First-principles data

V<sub>4</sub>Ru<sub>3</sub>Co (P4/mmm, No. 123); optPBE-vdW; electronic DOS in a window of about ±0.2 eV centered on the Fermi energy: 1.324 states/eV per atom; spin polarisation of the electronic states near the Fermi level: -13.03 %; maximum local spin moment: 0.888 μ_B
MnRh2Ni6 (C2/m); HSE (remark: doubtful: it includes the strain energy of another functional's geometry); formation energy: -0.1 eV atom⁻¹